First-principles data

Crystal & Space group & Case & Functional & Result \\
\hline
NiAl & R-3m & - & r²SCAN & electronic density of states near the Fermi level (within about 0.2 eV) 0.372 states/eV per atom; mean Fermi speed 6.718 10⁵ m/s \\
inverse perovskite InLa$_{3}$N & - & - & GGA-PBEsol & electronic density of states near the Fermi level (within about 0.2 eV) 0.521 states/eV per atom \\
scandium monoarsenide & Fm-3m, #225 & external pressure of 16 GPa & r²SCAN & electronic density of states near the Fermi level (within about 0.2 eV) 0.113 states/eV per atom \\
NiCoW$_{2}$ & P4/mmm, #123 & fixed Fe$_{2}$CoNi cell & GGA-PBEsol & electronic density of states near the Fermi level (within about 0.2 eV) 1.167 states/eV per atom \\
HfTi$_{2}$BaO$_{6}$ & P4/mmm, #123 & - & GGA-PBEsol & electronic density of states near the Fermi level (within about 0.2 eV) 0.450 states/eV per atom \\
CoFeMn$_{2}$V$_{2}$Ti$_{2}$ & P4mm, #99 & ε_[001] = +1%, uniaxial & GGA-PBEsol & electronic density of states near the Fermi level (within about 0.2 eV) 0.633 states/eV per atom; near-E$_{F}$ spin polarization 29.10 %; maximum local spin moment 0.566 Bohr magnetons; total energy per atom referenced to zero strain 1.111 meV per atom; uniaxial normal stress (compression negative) 3.162 GPa \\
SrPbO3 & Pm-3m & - & r²SCAN & electronic density of states near the Fermi level (within about 0.2 eV) 0.086 states/eV per atom \\
Co$_{2}$LaKO$_{6}$ & P4/mmm, #123 & - & vdW-DF & electronic density of states near the Fermi level (within about 0.2 eV) 0.686 states/eV per atom; near-E$_{F}$ spin polarization -72.95 %; maximum local spin moment 1.684 Bohr magnetons \\